Computed values

| crystal | system | theory | remark | lower limit of log10 of the uptake rate on Pt(111) over that on SiO2 (250 °C) | upper limit of log10 of the uptake rate on Pt(111) over that on SiO2 (250 °C) |
|---|---|---|---|---|---|
| clean (111) surface of platinum in comparison with amorphous SiO2 bearing 4.1 OH per square nanometer | initial uptake of HfCl4 after the inhibitor (dimethylamino)trimethylsilane (100 Pa; a full layer wherever it stays), p_precursor = 10 Pa | transition-state theory on r²SCAN+rVV10 (no better than guessing on published processes) | this method missed its lab check on sticking probabilities; first steps on ideal surfaces, not a film's selectivity; one patch of a glass that a learned potential made; the limits are for a further step that takes 1 s or no time; the slab has a lower form; this approach missed its lab check on selectivity; uptake on Pt(111) is rough; uptake on SiO2 may be too high | 7.2 | 8.6 |